First-principles data

baddeleyite (zirconium(IV) oxide), Cl_O-N_O pair, charge +3, spin 1/2, on the O site with 3 Zr at a mean 2.09 Å and the O site with 3 Zr at a mean 2.09 Å, about C1 symmetry, nucleus: Zr with 7 O at 2.03 to 2.28 Å, 3.1 Å from the atom with the most spin
functional: r2SCAN on HSE06 geometries
remark: the isotropic part lacks core polarization; in a test radical the isotropic part was over 25% off the all-electron value
⁹¹Zr dipolar hyperfine term T (A∥ = a_iso + 2T): -2.99 MHz